Calculated properties

r2SCAN gives Pb3Sc5 (space group No. 193) a density ρ of 7.24 g/cm^3, an E_hull (compound itself excluded from the hull) of -71 meV per atom, an E_coh of 4.16 eV atom⁻¹ and a density of states at the Fermi energy of 0.56 per eV per atom. r2SCAN with independent particles and HSE06's gap, where absorption reaches 1 per μm predicts that NdCuTe2 (space group P21/c) has a threshold energy hν for an absorption coefficient of 1 per micron of 1.23 eV. r2SCAN+rVV10 predicts that Ba3GeO (space group Pnma) has an average volume per atom of 30 Å3/atom. r2SCAN gives TmGaO3 (space group Pnma) an electronic dielectric permittivity εel (r2SCAN meta-GGA) of 4.12.